Computed values

When an O atom (bonded to 1 In and 2 Ga; 3.11 Å from the defect) at an O vacancy holding one H (charge +1; as H on metal; the missing O was bonded to 1 In and 2 Ga; nearest metals Ga at 1.9 Å, In at 2.2 Å, Ga at 2.4 Å, Ga at 2.9 Å and Ga at 3.5 Å) in amorphous oxide of In and Ga in the atomic ratio 1:1 is calculated with HSE06 on r2SCAN geometries (remark: such values missed their lab check; a learned potential made the glass), the NQCC C_Q for ¹⁷O is 4.53 MHz.
We ran PBEsol on r2SCAN+rVV10 geometries on a shorted capacitor of polar (Pca21) Hf0.5Zr0.5O2 (001) between W(110) electrodes (8 cation planes thick, ordered alloy, bcc W strained to fit the film, abrupt single-domain model, polarization counted from cubic fluorite, with 1 O removed for each outermost cation at its top interface, at the top electrode) (remark: the same calculation in r2SCAN+rVV10 missed its lab check; includes any change in the interface's bonding) and found that its change in electron barrier height on polarisation reversal (pointing away from the electrode minus towards it) is 0.79 eV.
We ran LDA on PBEsol geometries on randomly distributed C interstitials in Nb in Im-3m, #229 (defect-to-lattice-site ratio 6.0:100) and found that its DOS at EF is 1.2 states/(eV atom).
When the aqueous oxidation of the Si-Si bond of SiF3-Si(OH)3 (a cluster model of silicon) by peracetic acid (3 further explicit waters, etchant at 1 mol/L, multistep oxidation) is calculated with LC-ωPBE-D3(BJ)/SMD//B3LYP-D4 (remark: this method missed its lab check; the change with temperature is unreliable), the log10 of the Eyring rate constant per bond (s⁻¹) at 80 °C and 1 M etchant is 3.1.
When a metal with a share of the trapped electrons at an O vacancy holding one H (charge -1; with two electrons trapped on metals) in amorphous InGaZnO4 (cooled at 270 K/ps) is calculated with LAK ΔSCF on r2SCAN geometries (remark: not checked against measurements; a learned potential made the glass; without the cell's charged background, about 0.2 eV higher per unit of positive charge; most sites may ionize in a larger cell; some sites aren't minima in HSE06; most sites include a lasting rearrangement of the glass; most sites are probably less stable than at charge +1), the site-averaged In 3d CLS (28 In sites, site BE minus mean In BE in the defect-free film) is -0.37 eV, the lower end of the range of In 3d binding-energy shifts ΔEb at 28 In sites (zero at the In mean of the film without defects) is -1.00 eV, the In 3d BE shift vs. the defect-free film's In mean (highest of 28 sites occupied by In) is 0.41 eV, the In 3d ⟨ΔEb⟩ over the 10 sites with bonds to 3 O (zero at the mean In binding energy of the film without defects) is -0.34 eV, the In 3d ⟨ΔEb⟩ over the 9 sites with bonds to 4 O (zero at the mean In binding energy of the film without defects) is -0.42 eV and the In 3d ⟨ΔEb⟩ over the 7 sites with bonds to 5 O (zero at the mean In binding energy of the film without defects) is -0.48 eV.
When O_i near the SiO₂/Si₃N₄ interface (1.5 Å from interface 2 in a-Si₃N₄, bonded to 3 Si for q = +2 and to 2 Si for q = -2) is calculated with DFT-HSE06 (remark: one site in one model; one charge is only metastable; the glass itself may hold the carrier; includes a wider rearrangement of the stack; the defect moves or rebonds away from this site; this method missed its lab check), the Fermi level above the amorphous Si₃N₄ VBM at which charge states +2 and +1 have equal formation energy is -0.12 eV, the energy from the +2/+1 transition level up to the amorphous Si₃N₄ CBM is 4.56 eV, the Fermi level above the amorphous SiO₂ VBM at which charge states +2 and +1 have equal formation energy is 2.21 eV and the energy from the +2/+1 transition level up to the amorphous SiO₂ CBM is 5.26 eV.
We ran r2SCAN ΔSCF on r2SCAN+rVV10 geometries on an N atom (bonded to 2 H and C, and to Si of the surface; donating an H bond to N) of intact adsorbed aniline on amorphous Si₃N₄ surface bearing 4.3 F nm⁻² and 4.3 NH nm⁻² (adsorbed at an areal density of 0.86/nm²) (remark: its lab check passed, but had no case like this; one small patch, and a learned potential made the glass; the surface is metastable, as it has a lower form) and found that its N 1s BE (vs. E_vac of the adsorbate-free surface, one-point calibration to experiment) is 405.57 eV, its N 1s relative binding energy (substrate line set to zero) is 2.75 eV, its N 1s initial-state shift vs. the substrate line is 2.08 eV and its final-state component of the N 1s CLS (referenced to the substrate line) is 0.67 eV.
When a C atom (bonded to 3 H and C; one of 2 alike) of intact adsorbed iPrOH on clean (111) surface of palladium (adsorbed at an areal density of 0.95/nm²) is calculated with PBEsol ΔSCF on r2SCAN+rVV10 geometries (remark: not checked against measurements), the core-level C 1s binding-energy shift (relative to C bonded to 3 H and C in gaseous iPrOH, a mean over 2 such atoms, after adding the adsorbate-free surface's work function) is -1.11 eV.
We ran TASK on a near-interface oxygen interstitial in a-Al₂O₃/bixbyite-In₂O₃(001) (0.0 Å into the amorphous Al2O3 from interface 2, bonded to 1 Al + 1 In + 1 O at charge +2, bonded to 4 In at charge -2) (remark: one site in one model; the defect moves or rebonds away from this site; its depth differs with its charge; the same calculation in HSE06 missed its lab check) and found that its U_eff = E(q+1) + E(q−1) − 2E(q) at q = 0 is 1.26 eV and its U_eff = E(q+1) + E(q−1) − 2E(q) at q = -1 is -0.27 eV.
When gaseous MoH2Cl (name: chlorodihydridomolybdenum) is calculated with binary-encounter-Bethe (BEB) theory on G0W0 levels//ωB97X-D3(BJ) (remark: not checked against measurements), the Maxwellian EII rate coefficient at kT_e = 2 eV is 3.8e-16 m³/s, the Maxwellian EII rate coefficient at kT_e = 3 eV is 3e-15 m³/s, the Maxwellian EII rate coefficient at kT_e = 5 eV is 1.8e-14 m³/s and the Maxwellian EII rate coefficient at kT_e = 10 eV is 8.4e-14 m³/s.
We ran r2SCAN+rVV10 on the point defect Ag_{Sb} in orthorhombic Sb₂Se₃ in Pnma, #62 (Wyckoff position 4c, coordinated by 6 Se at an average distance of 2.95 Å) (remark: the spin is unsure) and found that its unpaired-electron count n_unp at a net charge of +1 is 1 and its local magnetic moment on the Ag atom in charge state +1, within its PAW sphere is 0.11 μ_B.
When Cl diffusion along the coincidence interface of Cu(111) with two sheets of 2H-MoS2 (matched at 19:12 surface cells, rotated by 6.6°, MoS2 strained by -0.2% and -0.2%) is calculated with rev-vdW-DF2 (remark: the same calculation in r2SCAN missed its lab check; an idealized interface), the activation energy for migration of the Cl–vacancy pair on Cu sites along [-101] is 1.00 eV and the activation energy for migration of the Cl–vacancy pair on Cu sites along [1-21] is 1.00 eV.
When the band of the wag of CH2 bonded to three Ru (one mode per cell) at the reacting site after the step Me* → CH2* + H* (earlier: Me is adsorbed alone) on bare Ru(0001) (1.0 nm² cell) is calculated with DFT-PBEsol (remark: not checked against measurements; the product may have lower forms), the surface-normal component of the infrared intensity per cell is 0.0 km/mol.
When the point defect Gd_{Ga} in β-Ga₂O₃ (octahedral Ga site, neutral charge state) is calculated with PBEsol (partly with r2SCAN force constants) + T-matrix (remark: not checked against measurements), the lowest resonance frequency in phonon scattering from the phase shifts, including broad resonances is 1.8 THz.
When near-interfacial V_N (O added) in Si₃N₄/Si(001) (0.3 angstroms inside the Si₃N₄ (amorphous) from interface 1) is calculated with HISS (remark: one site in one model; the defect moves or rebonds away from this site; includes a wider rearrangement of the stack; not checked against measurements), the energy required to remove the O atom to a free neutral atom at fixed defect charge -1 is 7.18 eV.
We ran DFT (LDA) on wurtzite AlN with Li on 8.33% of the cation sites and Ta on 8.33% of the cation sites (stress-free, one quasi-random Al40Li4Ta4N48 cell, lowest unconstrained path found for polarization reversal in 48 formula units) (remark: not checked against measurements) and found that its activation barrier for ferroelectric switching is 59.6 meV per formula unit.
When Nb on Hf's site next to Y on Hf's site in monoclinic HfO2 in P21/c (charge +1, spin 1/2, about C1 symmetry, nucleus: Nb with 7 O at 1.88 to 2.24 Å, part of the defect, 3.71 Å from the atom with the most spin) is calculated with DFT-HSE06, the spin density integrated over the atom's Voronoi cell is -0.001 electrons and the d contribution to the site's PAW-sphere spin magnetisation is -0.001 electrons.
We ran DFT-r2SCAN on the Vac_{Al}-Si_{Al} complex in θ-Al₂O₃ (-2 charge state, C_2h symmetry) and found that its ⟨d(Si–O)⟩ over 2 O neighbors of the defect Si is 1.743 Å and its total spin moment m_spin is 0 μ_B.
We ran DFT-HSE06 on the point defect Zn_{Al} in ordered In₀.₂₅Al₀.₇₅P in P-43m, #215 (ordered alloy) (remark: this charge state isn't settled) and found that its nearest-neighbour Zn–P distance, charge state +1 is 2.39 Å, its off-center distance of the Zn dopant, charge state +1 is 0.03 Å, its nearest-neighbour Zn–P distance, charge state 0 is 2.39 Å, its off-center distance of the Zn dopant, charge state 0 is 0.01 Å, its nearest-neighbour Zn–P distance, charge state -1 is 2.39 Å and its off-center distance of the Zn dopant, charge state -1 is 0.00 Å.
We ran r2SCAN + Landauer transport on the (10-15) twin boundary in WC (remark: this method missed its lab check on pure metals' clean boundaries; a lower structure may exist) and found that its resistance-area product is 14.9 fΩ m², its mean electron reflection probability is 77.8 % and its Landauer G/A is 0.05234 ×10¹⁵ S/m².
When Si–N bond cleavage in SiF₃-NHCH₃ (a cluster model of SiCN) by HF together with H₃O⁺ in aqueous solution (extra explicit H2O: 3, etchant: 1 mol/L, preassociated, mechanism: associative, path: alternative to lowest found) is calculated with r2SCAN-D4/SMD//B3LYP-D4 (remark: this method missed its lab check; ωB97M-V's Si-N barriers are far below those from measured etch rates), the Δ‡G at 25 °C (greatest increase from the reactants or any preceding local minimum) is 74.2 kJ mol⁻¹.
We ran RPBE on r2SCAN+rVV10 geometries on one Ti atom on free-standing monolayer 1H-WS2 with a vacancy of one W and all its six S neighbours (remark: not checked against measurements; the empty opening is metastable; leaving the opening costs more; this method shows no barrier at that structure) and found that its barrier to cross the sheet from its most stable binding site is -0.03 eV.
When a freestanding Hf₀.₅Zr₀.₅O₂ membrane with (101) faces and 6 cation layers, derived from the tetragonal P42/nmc polymorph (Miller indices referred to a 3.6 × 3.6 × 5.2 Å cell, Hf and Zr alternating plane by plane, unpassivated, 1 Mg on Hf sites and 1 O vacancy per 45 Å² surface cell, dopants in the central layers) is calculated with one-shot HSE06 on r2SCAN+rVV10 orbitals and geometries (remark: not checked against measurements; includes the doped film's leaving its phase), the E_sol, Mg from rock-salt MgO, monoclinic HfO₂ given off is -0.157 eV per Mg.
When an O atom (bonded to 1 Ga and 2 Zn at 1.78 to 1.97 Å) in amorphous Ga-Zn oxide (Ga:Zn = 5:1) (defect-free, quenched sample 6) is calculated with DFT-r2SCAN (remark: such values missed their lab check; a learned potential made the glass), the NQCC C_Q for ¹⁷O is 5.02 MHz and the electric-field-gradient (EFG) asymmetry η is 0.58.